crystal & space group & system & theory & remark & result \\
\hline
orthorhombic IrMoO$_5$ & Amm2 & -0.8% (001) biaxial strain & PBE & - & electronic density of states near the Fermi level (within about 0.2 eV) 0.274 states/eV per atom; strain-induced change in total energy 2.812 meV atom⁻¹; ⟨σ$_∥$⟩ (tension positive) -4.367 GPa \\
HfPtSe4 & C2/m & -2.4% biaxial strain in the (100) plane & LDA & - & electronic density of states near the Fermi level (within about 0.2 eV) 0.220 states/eV per atom; strain-induced change in total energy 9.304 meV atom⁻¹; ⟨σ$_∥$⟩ (tension positive) -2.763 GPa \\
tetragonal ordered HgSe$_{0.25}$S$_{0.25}$Te$_{0.5}$ & #123 & - & WC & - & electronic density of states near the Fermi level (within about 0.2 eV) 0.560 states/eV per atom \\
cubic Mg$_3$CuO$_4$ & Pm$\bar{3}$m & -0.5% (001) biaxial strain & r2SCAN & - & electronic density of states near the Fermi level (within about 0.2 eV) 0.169 states/eV per atom; strain-induced change in total energy 0.578 meV atom⁻¹; ⟨σ$_∥$⟩ (tension positive) -1.718 GPa \\
trigonal ordered SnS$_{0.5}$Se$_{0.5}$Te & #156 & - & LDA & - & electronic density of states near the Fermi level (within about 0.2 eV) 0.455 states/eV per atom \\
Ge2SbGaTe5 & P3m1 & +1.6% biaxial strain in the (0001) plane & PBE & doubtful & electronic density of states near the Fermi level (within about 0.2 eV) 0.234 states/eV per atom \\
orthorhombic AuCuSn$_2$ & Pnnm & - & r2SCAN & - & electronic density of states near the Fermi level (within about 0.2 eV) 0.312 states/eV per atom \\
cubic La$_2$TiVS$_6$ & Fm$\bar{3}$m & - & PBEsol & - & electronic density of states near the Fermi level (within about 0.2 eV) 0.456 states/eV per atom; spin polarization ratio near the Fermi energy 22.20 %; largest on-site spin moment 1.201 μB \\